Calculated properties

According to GGA-PBE, GaAlPSb in R3m has a C33 of 126.4 GPa and a C44 of 31.57 GPa.

At the GGA-PBEsol level, PtNiAl3 in P3m1 shows a C33 of 309.1 GPa, a C44 of 87.99 GPa, a Poisson's ratio νH in the Hill approximation of 0.266, an aggregate compressional wave velocity VP of 5.907 km s⁻¹, a S-wave velocity of the polycrystalline material of 3.333 km s⁻¹ and a θD from elastic constants of 450.2 K.